Calculated properties

diffusion of cadmium atoms along the Σ9 coincidence-site-lattice symmetric tilt boundary (221)[1-10] in fcc copper; RPBE (remark: the same calculation in r2SCAN missed its lab check); segregation energy from its most stable site in bulk Cu (negative if bound): -0.38 eV